First-principles data

Calculations on ZnBeSe2 in P-4m2 with HISS yield a theoretical band gap of 3.90 eV.
With rev-vdW-DF2, we obtain for TaRb3Se2Po2 in Fmm2 a theoretical band gap of 1.38 eV.
Calculations on Sn4NiPd in R-3m with HSE06 hybrid DFT yield a theoretical band gap of 0.00 eV.
With RS-DDH, we obtain for TiSi2C3 in P3m1 (+0.5% biaxial strain in the (10-10) plane) a theoretical band gap of 1.72 eV.
Calculations on LaPrPt10 in Immm with HISS yield a theoretical band gap of 0.00 eV.
With r2SCAN meta-GGA, we obtain for tetragonal perovskite NbKO3 (+2% uniaxial strain along [001]) a theoretical band gap of 2.02 eV.
Calculations on In2Ag2Se3Te in C2 with HISS yield a theoretical band gap of 1.27 eV.
Calculations on Zr3Te3SSe2 in Cm with rVV10 yield a theoretical band gap of 0.00 eV.
Calculations on Ta3Sn2SbO12 in P1 with HSEsol yield a theoretical band gap of 2.62 eV.
With HISS, we obtain for InZnNi2Pt2Sc2 in P-4m2 a theoretical band gap of 0.00 eV.
With r2SCAN0, we obtain for AlGeSe in R-3m (on the lattice of AlGeTe) a theoretical band gap of 1.84 eV.
Calculations on Bi2GeO5 in Cmc21 (+1.5% biaxial strain in the (100) plane) with HSE12s yield a theoretical band gap of 3.84 eV. Experiment gives Bi2GeO5 (orthorhombic, Cmc21) an optical gap of 3.35 eV (powder, nanostructure, from absorption edge near 370 nm, nanosheet microflowers, UV-vis diffuse reflectance).